1. a-InGaZnO4 at a low density of 5.53 g/cm³, In atom (with a share of the trapped electrons; neighbours O at 2.13, 2.14 and 2.53 Å; nearest metal Ga at 2.77 Å; 3.12 Å from the defect) at interstitial H (charge -1; as a hydroxyl; nearest metals Ga at 2.4 Å, Zn at 2.5 Å, In at 3.1 Å, Ga at 3.4 Å and Zn at 3.6 Å): HSE06 on r2SCAN geometries (remark: such values missed their lab check, which had only other elements; a learned potential made the glass; metals trap two of the electrons, and in HSE06 such forms are almost never as stable as charge +1; includes a lasting rearrangement of the glass) quadrupole coupling C_Q of ¹¹⁵In 403 MHz, field-gradient asymmetry η 0.68